Crystal	Symmetry	System	Theory	Remark	Result	experiment
CuGaSn	I4mm	-	PBE	-	heat of formation 0.1 eV atom⁻¹	-
CoIr7Sc4	C2/m, no. 12	+1.6% [001] uniaxial strain	PBE	doubtful: it includes the strain energy of another functional's geometry	strain energy -0.997 meV atom⁻¹	-
CsS6W2	Fd-3m, no. 227	-	PET-OMAD-S (machine-learned potential)	without LO-TO splitting	highest phonon wavenumber at q = 0 (without LO–TO splitting) 466 cm^-1	-
MoS3SeTa	P3m1, no. 156	under biaxial strain of +3% in the (0001) plane	rev-vdW-DF2	-	cell volume per atom 20 Å3/atom	-
Ni2CuSn	Amm2	+3.38% shear strain between [010] and [001]	LDA	-	density of electronic states g(E) within roughly 0.2 eV on either side of the Fermi level 0.620 states/eV per atom	-
CuLiO2	Cmcm, no. 63	-	PBE	doubtful: it includes the strain energy of another functional's geometry	heat of formation -1.0 eV atom⁻¹	-
Pb3CdSn2Te6	Amm2	-3% biaxial strain in the (100) plane, other dimensions held	PBE	doubtful	density of electronic states g(E) within roughly 0.4 eV on either side of the Fermi level 0.123 states/eV per atom	-
Al2GaN4Sb	P3m1, no. 156	-	PBE	-	theoretical density 4.905 g cm⁻³; average nearest-neighbor distance 1.955 angstrom; lattice parameter a 3.214 angstrom; lattice parameter c 11.40 angstrom; mean bond length between the Sb site and its 4 nearest neighbours 2.358 angstrom	-
rock-salt sodium bromide	-	-	HSE06@PBE	-	calculated band gap 5.1 eV	band gap = 7.5 eV (NaCl structure)
In3Al3N4P2	P3m1	at 3 GPa	r2SCAN	-	relative change in volume ΔV/V0 -2.344 %	-
Al3O6Sc	Pm, no. 6	using the GaAl3O6 cell parameters	PBEsol	doubtful	harmonic average of the effective mass of holes over crystal directions 2.218 m_0	-
CuN2RbTi	P-4m2, no. 115	-	PBEsol	-	heat of formation -0.6 eV atom⁻¹	-
K4ZnP2	C2221	+4.5% biaxial strain in the (001) plane, other dimensions held	RPBE	-	CBM effective mass 0.26 m_0	-
B4Co6Li	P-6m2, no. 187	-	PBE	-	net spin moment 0.1 Bohr magnetons per atom	-
Cu4OS	P-43m, no. 215	+2% [111] uniaxial strain	r2SCAN+rVV10	-	calculated band gap 1.4 eV	-
Co3Nb2O8	C2/c, no. 15	-	PBE+U	-	net spin moment 0.0 Bohr magnetons per atom	-
GeNiPdSi	Pm, no. 6	-3% [100] uniaxial strain	r2SCAN	-	cell volume per atom 14 Å3/atom	-
CdMg2Se4Zn	Pm, no. 6	-	revPBE	-	CBM effective mass 0.15 m_0	-
As3Ga2In	I-4m2, no. 119	under biaxial strain of -0.8% in the (001) plane	GFN1-xTB (tight binding)	-	lowest optical-branch frequency at the BZ center (negative for an imaginary mode) 33.08 cm^-1	-
FeHgMnO4	Pc, no. 7	-	PBE+U	-	largest local magnetic moment (spin contribution) 4.260 μ_B	-
Ag3Al	Fm-3m	-	PBE	-	cell volume per atom 17 Å3/atom	-
diantimony tritelluride	-	two-dimensional crystal, both in-plane lattice constants changed by +1%	LDA	-	strain energy 1.462 meV atom⁻¹; mean in-plane 2D stress (positive = tensile) 0.788 N/m	-
GeMgNP	P3m1, no. 156	-1% [11-20] uniaxial strain	optB88-vdW	-	harmonic average of the effective mass of holes over crystal directions 0.330 m_0	-
AlGaNP	Pm, no. 6	+1.5% [001]/[100] shear strain	PBE	-	calculated band gap 0.0 eV	-